{"formula": "Ga2InP3", "sg": "I-4m2, No. 119", "xc": "PET-OMat-S (machine-learned potential)", "bulk modulus K [GPa]": 69}